Calculated properties

Q: What does B3LYP-D4/C-PCM give for the second transition state in the aqueous cleavage of the Si-Si bond of SiH2(OH)-Si(SiH3)(GeH3)2 (a cluster model of SiGe) by HF (3 further explicit waters, etchant at 1 mol/L, associative path; at this point: Si-Si breaks)?
A: The internuclear distance of the scissile Si–Si bond to the leaving group is 3.466 Å and the imaginary-mode frequency ν$_i$ (magnitude) is 50 1/cm.

Q: What does B3LYP-D4/C-PCM give for the third transition state in the aqueous cleavage of the Si-Si bond of SiF2-Si on an edge of a ten-atom cage cut from silicon and capped with H, as on a (100) face (a cluster model of silicon) by F⁻ (3 further explicit waters, etchant at 1 mol/L, associative path; at this point: H transfer)?
A: The internuclear distance of the scissile Si–Si bond to the leaving group is 4.217 Å and the imaginary-mode frequency ν$_i$ (magnitude) is 729 1/cm.

Q: What does B3LYP-D4/C-PCM give for the first intermediate in the aqueous cleavage of the Si-Si bond of SiF2-Si on an edge of a ten-atom cage cut from silicon and capped with H, as on a (100) face (a cluster model of silicon) by HF2⁻ (3 further explicit waters, etchant at 1 mol/L, associative path; at this point: adduct)?
A: The internuclear distance of the scissile Si–Si bond to the leaving group is 2.362 Å.

Q: What does ωB97X-D3(BJ) give for the gas-phase oxidative addition of Si$_2$H$_6$ to MoBr$_4$ to form Mo(SiH$_3$)$_2$Br$_4$?
A: The d(Si–Si) of the cleaved bond in the product is 2.93 Å, the MBO(Si···Si) in the product, broken bond is 0.10, the d(Mo–Si) of the new bond in the product is 2.55 Å, the Mayer bond order of the product's new molybdenum–silicon bond is 0.81 and the q$_{Hirshfeld}$(Mo) in the product is 0.43 e.

Q: What does B3LYP-D4/C-PCM give for the first transition state in the aqueous cleavage of the Si-Si bond of Si(SiH3)F2-SiH3 (a cluster model of silicon) by OH⁻ (3 further explicit waters, etchant at 1 mol/L, associative path; at this point: Si-O forms and 2 H transfers)?
A: The internuclear distance of the scissile Si–Si bond to the leaving group is 2.348 Å, the imaginary-mode frequency ν$_i$ (magnitude) is 754 1/cm, the length of the forming Si–O bond is 2.561 Å and the entering group–reaction centre–leaving group angle is 76 °.

Q: What does B3LYP-D4/C-PCM give for the second intermediate in the aqueous cleavage of the Si-Si bond of Si(OH)3-SiH3 (a cluster model of silicon) by OH⁻ (no further explicit waters, etchant at 1 mol/L, associative path; at this point: with the bond broken and a new group on the center)?
A: The internuclear distance of the scissile Si–Si bond to the leaving group is 4.123 Å.

Task: estimate the B3LYP-D4/C-PCM result for the intermediate in the aqueous cleavage of the Si-Si bond of SiH2(OH)-SiH2F (a cluster model of silicon) by water (3 further explicit waters, in pure water, associative path; at this point: adduct).
Answer: internuclear distance of the scissile Si–Si bond to the leaving group 2.297 Å

Q: What does B3LYP-D4/C-PCM give for the first transition state in the aqueous cleavage of the Si-Si bond of Si(OSiH3)3-SiH3 (a cluster model of silicon under its native oxide) by OH⁻ (3 further explicit waters, etchant at 1 mol/L, associative path; at this point: Si-O forms and H transfer)?
A: The internuclear distance of the scissile Si–Si bond to the leaving group is 2.323 Å, the imaginary-mode frequency ν$_i$ (magnitude) is 824 1/cm, the length of the forming Si–O bond is 2.863 Å and the entering group–reaction centre–leaving group angle is 69 °.

Task: estimate the B3LYP-D4/C-PCM result for the first transition state in the aqueous cleavage of the Si-Si bond of Si(SiH3)F2-SiH3 (a cluster model of silicon) by HF (3 further explicit waters, etchant at 1 mol/L, associative path; at this point: Si-F forms and H transfer).
Answer: internuclear distance of the scissile Si–Si bond to the leaving group 2.347 Å, imaginary-mode frequency ν$_i$ (magnitude) 95 1/cm, length of the forming Si–F bond 2.498 Å and entering group–reaction centre–leaving group angle 74 °

Task: estimate the B3LYP-D4/C-PCM result for the intermediate in the aqueous cleavage of the Si-Si bond of SiF-Si under the dimer of a nine-atom cage cut from Si(100) and capped with H (a cluster model of silicon) by HF (3 further explicit waters, etchant at 1 mol/L, associative path; at this point: adduct).
Answer: internuclear distance of the scissile Si–Si bond to the leaving group 2.446 Å

Task: estimate the ωB97X-D3(BJ) result for the gas-phase oxidative addition IrCp(CO) + Si2H6 → Ir(SiH3)2Cp(CO).
Answer: d(Si–Si) of the cleaved bond in the product 3.05 Å, MBO(Si···Si) in the product, broken bond 0.13, d(Ir–Si) of the new bond in the product 2.35 Å and q$_{Hirshfeld}$(Ir) in the product 0.04 e

Q: What does B3LYP-D4/C-PCM give for the third transition state in the aqueous oxidation of the Si-Si bond of SiH2(OH)-SiH(SiH3)2 (a cluster model of silicon) by H2O2 (3 further explicit waters, etchant at 1 mol/L, multistep oxidation; at this point: Si-O forms, Si-Si breaks, O-O breaks and H transfer)?
A: The internuclear distance of the scissile Si–Si bond to the leaving group is 2.482 Å and the imaginary-mode frequency ν$_i$ (magnitude) is 496 1/cm.